Computed values

## Ba$_{2}$I$_{2}$S (R$\bar{3}$m)
r2SCAN+rVV10 results
hole mass (in the ab plane): 1.7 m_e
hole mass (along c): 0.71 m_e

## As$_{2}$RaU (R$\bar{3}$m)
r2SCAN+rVV10 results
sizes of spin moments (with spin-orbit coupling, U): 1.93 μB
net spin moment (with spin-orbit coupling): 1.89 μB per formula unit

## ZrMnIr2 (P4/mmm)
r²SCAN results
field gradient Vzz (Zr): -2.77 ×10²¹ V/m²
field gradient's asymmetry (Zr): 0.12
quadrupole coupling size (Zr): 11.8 MHz
highest NQR line (Zr): 3.52 MHz
field gradient Vzz (Mn): -0.97 ×10²¹ V/m²
field gradient's asymmetry (Mn): 0.65

## AgCu$_{2}$Zn$_{6}$ (C2/m)
r²SCAN results
unscreened plasma energy of free electrons: 7.49 eV
least unscreened plasma energy over polarisations: 7.23 eV
lowest plasmon: 12.21 eV
plasmonic quality −ε1/ε2 at 633 nm: 0.38
sunlight absorbed by an opaque piece: 25 %
daylight through a 10 nm film: 16 %

## Cl$_{6}$Ge$_{2}$Zn (C2/c)
r2SCAN+rVV10 shifted to the HSE06 gap results
refractive index at 589 nm (at 56° from c): 2.02
refractive index at 589 nm (along b): 2.02
refractive index at 589 nm (at 23° from a): 2.08

## CoPd2Te6 (C2/m)
r2SCAN+rVV10 results
reflectance (450 nm): 63 %
reflectance (550 nm): 65 %
reflectance (633 nm): 66 %
reflectance (650 nm): 66 %

## Al$_{2}$AuLa (Cmcm)
r²SCAN results
volume: 21.2 Å³ per atom

## HfS$_{4}$Te (P2/m)
r2SCAN + spin-orbit coupling results
valence spin splitting: 0.00 meV
valence spin splitting coefficient α: 0.00 eV Å
conduction spin splitting: 0.00 meV
conduction spin splitting coefficient α: 0.00 eV Å

## CuF$_{6}$FrIn (Imma)
r²SCAN results
field gradient Vzz (Fr): 5.65 ×10²¹ V/m²
field gradient's asymmetry (Fr): 0.75
field gradient Vzz (Cu): 27.7 ×10²¹ V/m²
field gradient's asymmetry (Cu): 0.00
quadrupole coupling size (Cu): 147 MHz
highest NQR line (Cu): 73.6 MHz

## herbertsmithite (Cl$_{2}$Cu$_{3}$H$_{6}$O$_{6}$Zn)
r2SCAN+U results
largest spin moment within a sphere: 0.73 μB

## BrCl$_{4}$PuTl$_{2}$ (R$\bar{3}$m)
r2SCAN+rVV10 results
electron density of states mass: 11 m_e
effective density of conduction states at 300 K: 9.1e+20 per cm³
distance to the next conduction band of its spin: 0.17 eV
hole mass: 5.2 m_e
hole density of states mass: 5.0 m_e
effective density of valence states at 300 K: 2.8e+20 per cm³

## NaPtAuO4 (Imma)
r²SCAN results
states at Fermi level with spin-orbit coupling: 0.56 per eV per atom

## Cu$_{2}$MgSnTe$_{4}$ (I$\bar{4}$2m)
r2SCAN+rVV10 results
energy above hull: 28 meV/atom
cohesive energy: 3.30 eV/atom
density: 5.49 g/cm³
formation energy with spin-orbit coupling: -0.349 eV/atom

## Na2ZrBr6 (R-3)
r2SCAN+rVV10 results
nearest neighbours (Zr–Br): 2.64 Å
nearest neighbours (Na–Br): 2.92 Å

## Y2Pt3Al (P63/mmc)
r²SCAN results
reflectance (450 nm): 49 %
reflectance (550 nm): 51 %
reflectance (633 nm): 58 %
reflectance (650 nm): 59 %

## CaCl$_{8}$Na$_{2}$Pu (P2/m)
HSE06 results
calculated band gap: 1.99 eV

## SbSn$_{4}$Sr$_{3}$ (I4/mcm)
r²SCAN results
energy of formation: -0.74 eV per atom

## H$_{7}$Li$_{3}$Mn (Cm)
r²SCAN results
electron density of states mass: 2.8 m_e
effective density of conduction states at 300 K: 1.2e+20 per cm³
distance to the next conduction band of its spin: 1.21 eV
hole mass: 40 m_e
hole density of states mass: 19 m_e
effective density of valence states at 300 K: 2.1e+21 per cm³

## Cl$_{10}$Cs$_{3}$NW$_{2}$ (I4/mmm)
r2SCAN+U+rVV10 shifted to the HSE06 gap results
refractive index at 589 nm (across c): 2.04
refractive index at 589 nm (along c): 2.32

## InPd$_{2}$ (Pnma)
r²SCAN results
unscreened plasma energy of free electrons: 5.26 eV
least unscreened plasma energy over polarisations: 3.68 eV
plasmonic quality −ε1/ε2 at 633 nm: 0.66
sunlight absorbed by an opaque piece: 34 %
daylight through a 10 nm film: 33 %
width of hyperbolic range: 0.00 eV

## C$_{4}$H$_{17}$MnN$_{3}$O$_{10}$S (P$\bar{1}$)
HSE06 results
calculated band gap: 3.41 eV

## BaW2TeO9 (P21)
r²SCAN results
mean Bader basin volume (Ba): 23.8 Å³
mean Bader basin volume (W): 9.1 Å³
mean Bader basin volume (Te): 16.8 Å³
mean Bader basin volume (O): 13.9 Å³

## HoRb$_{2}$S$_{4}$Tm (P2/m)
r2SCAN+rVV10 results
remark: 4f levels left out
energy above hull: 0.0 meV/atom
density: 5.00 g/cm³

## CuTiZn (P$\bar{6}$2m)
r²SCAN results
magnetisation: 0.21 T
spin polarisation at Fermi level: 6 %

## RuIrGaGe (F-43m)
r²SCAN results
permittivity at 633 nm (ε1): 3.5
permittivity at 633 nm (ε2): 16

## Eu$_{3}$H$_{4}$O$_{5}$ (P$\bar{3}$m1)
r2SCAN+rVV10 results
states at the Fermi level: 0.20 per eV per atom

## Rb2SmTmS4 (P2/m)
r2SCAN+rVV10 results
hole mass (along a): 0.63 m_e
hole mass (along b): 0.63 m_e
hole mass (normal to the ab plane): 4.2 m_e

## As$_{5}$FeTi$_{10}$ (I422)
r²SCAN results
states at the Fermi level: 0.65 per eV per atom

## Ir$_{3}$Y$_{4}$ (R$\bar{3}$m)
r²SCAN results
mean Bader basin volume (Y): 15.6 Å³
mean Bader basin volume (Ir): 31.5 Å³

## PPdSc (P2$_{1}$/m)
HSE06 results
calculated band gap: 0.00 eV

## Fr$_{2}$O$_{8}$P$_{2}$Zr (P$\bar{3}$m1)
r2SCAN shifted to the HSE06 gap results
onset of direct absorption at 1 per μm: 6.11 eV
calculated onset above band gap: 0.21 eV
onset of direct absorption at 10 per μm: 6.31 eV
direct absorption at 589 nm: 0.00 per μm
efficiency of an ideal solar cell 0.5 μm thick by direct absorption: 0.0 %

## In$_{12}$Mg$_{17}$ (I$\bar{4}$3m)
r²SCAN results
colour CIELAB (L*): 94
colour CIELAB (a*): 0.00
colour CIELAB (b*): 0.00
colour CIELAB (C*): 1